DFT results

Task: estimate the r²SCAN+rVV10 result for Fr3Sn2Br9 (P-3m1).
Answer: E_f -1.39 eV per atom

Task: estimate the r²SCAN+U result for chromium niobate (CrNbO4) (No. 109).
Answer: E_f -2.75 eV per atom

Task: estimate the DFT (r2SCAN) result for Ag2SnBi (No. 123).
Answer: E_f 0.20 eV per atom

Task: estimate the DFT (r2SCAN) result for In15Bi (No. 187).
Answer: E_f 0.03 eV per atom

Q: What does DFT (r2SCAN) give for YbSiN2 (No. 14)?
A: The E_f is -1.38 eV per atom.

Q: What does DFT (r2SCAN) give for LaAgSn2 (No. 63)?
A: The E_f is -0.49 eV per atom.

Q: What does DFT (r2SCAN) give for ordered In0.4Ga0.6 (No. 43)?
A: The E_f is 0.07 eV per atom.

Q: What does r²SCAN+rVV10 give for Cs3NaBe2Cl8 (No. 164)?
A: The E_f is -2.12 eV per atom.